Simulation summary

Zn₃SSe₂ (Cmc2₁), (100) face, film 17.6 angstroms in thickness / PBEsol / ionization potential (IP) 5.79 eV
tetragonal LiInO₂, (110) face, film 9.2 angstroms in thickness / rVV10 / ionization potential (IP) 5.60 eV
ordered CdSe₀.₅Te₀.₅ (P3m1), (11-20) face, film 8.9 angstroms in thickness / HSE06@PBE / ionization potential (IP) 6.04 eV
Al₃P₂As (Imm2), (010) face, film 11.8 angstroms in thickness / PBEsol / ionization potential (IP) 5.50 eV